First-principles data

compound, symmetry, method, mean atomic volume [A^3/atom]
Tb2NiSi3, P6/mmm, r2SCAN, 18.5